First-principles data

Calculations on cobalt on the aluminum site (Co_Al) in C54 RuAl2 (1 out of 16) with PBEsol+U (remark: doubtful: the moment doesn't fit the electron count, so bands are partly filled on this k-mesh) yield a net magnetic moment of the simulation cell (spin only) of 3.393 μ_B and a largest local magnetic moment (spin contribution) of 2.282 μ_B. Calculations on rhodium on the selenium site (Rh_Se) in 2H beta-GaSe (1 out of 16) with r²SCAN+rVV10 (remark: doubtful: the moment doesn't fit the electron count, so bands are partly filled on this k-mesh) yield a net magnetic moment of the simulation cell (spin only) of 0.556 μ_B and a largest local magnetic moment (spin contribution) of 0.039 μ_B. Calculations on vanadium on the titanium site in rhombohedral TiSe2O6 in R3 (1 out of 4) with PBEsol+SOC yield a net magnetic moment of the simulation cell (spin only) of 0.999 μ_B, a largest local magnetic moment (spin contribution) of 0.917 μ_B and a maximum magnitude of the site-projected orbital moment of 0.212 μ_B. Calculations on a neutral magnesium vacancy (V_Mg) (site 2 of 2) in monoclinic Mg2SnSiN4 in P2_1 (calculated in a cell of 32 atoms) with GGA-PBEsol yield a net magnetic moment of the simulation cell (spin only) of 2 μ_B and a largest local magnetic moment (spin contribution) of 0.340 μ_B. Calculations on arsenic on the selenium site (As_Se) (next to 1 Cr, 3 Na and 2 Sc) in monoclinic Na2ScCrSe4 in P2/m (1 out of 16) with LDA yield a net magnetic moment of the simulation cell (spin only) of 11 μ_B and a largest local magnetic moment (spin contribution) of 2.975 μ_B. Calculations on carbon on the nitrogen site (C_N) (next to 2 Al, 3 In and 1 Sc) in monoclinic ScIn2AlN4 in P2/m (1 out of 16) with MS0 (remark: doubtful) yield a net magnetic moment of the simulation cell (spin only) of 1 μ_B and a largest local magnetic moment (spin contribution) of 0.255 μ_B. Calculations on antimony on the sulfur site (Sb_S) (next to 1 Ag, 1 Ge and 2 Rh) in orthorhombic AgRhGeS4 in Imma (1 out of 16) with GGA-PBEsol (remark: doubtful) yield a net magnetic moment of the simulation cell (spin only) of 0.147 μ_B and a largest local magnetic moment (spin contribution) of 0.020 μ_B. Calculations on a neutral strontium vacancy (V_Sr) in monoclinic Sr2UCu2S5 in C2/m (calculated in a cell of 30 atoms) with CAM-B3LYP yield a net magnetic moment of the simulation cell (spin only) of 4 μ_B and a largest local magnetic moment (spin contribution) of 1.528 μ_B.